## ZrSnC2 (space group P-4m2)
PBEsol results
mixing energy relative to ZrC and SnC in the F4̄3m structure: 107.2 meV/atom

## ZrSn₃C₄ (space group P4̄3m, cubic)
HSE06 results
remark: doubtful: it includes the strain energy of another functional's geometry
mixing energy relative to ZrC and SnC in the F4̄3m structure: 63.98 meV/atom